Calculated properties

Calculations on monoclinic Pt₅Ni₇ (Cm) with PBEsol yield an electronic DOS in a window of about ±0.4 eV centered on the Fermi energy of 1.540 states/eV per atom, a spin polarization ratio near the Fermi energy of -40.57 % and a highest spin moment of any atom of 0.725 Bohr magnetons.
Calculations on NiTi (P31m) with OFR2 yield a magnetic moment of 0.2 Bohr magnetons per atom.
Calculations on orthorhombic TaSi₃C₄ (Amm2) with MACE-MPA-0 (machine-learned potential) yield a volume per atom of 12 Å³/atom.
Calculations on tetragonal In₄GeS₃ (I4/mmm) with PBEsol+D3(BJ) yield an electronic DOS in a window of about ±0.2 eV centered on the Fermi energy of 0.265 states/eV per atom.
Calculations on tetragonal Zn₂InSb₂ (I4/mmm) ((110) biaxial strain, ε = +1.2%) with vdW-DF-cx yield a volume per atom of 25 Å³/atom.
With PBEsol+DMFT, we obtain for cubic MgNi₃O₄ (Pm-3n) a largest paramagnetic-state d-shell local moment at long times of 0.910 Bohr magnetons, a largest unscreened (instantaneous) d-shell local moment of 1.444 Bohr magnetons and a quasiparticle mass renormalization of 4.254.
Calculations on WTe2 (P63mc) with SevenNet-l3i5 (machine-learned potential) (remark: doubtful: it includes the strain energy of another functional's geometry) yield a formation energy per atom of 0.0 eV per atom. Measurements on WTe2 (Pmn21) find a formation enthalpy of -38 kJ/mol (single crystal, 298.15 K, fluorine combustion calorimetry).
With PBEsol, we obtain for tetragonal CsMnSb (P4/nmm) a magnetic moment of 0.0 Bohr magnetons per atom.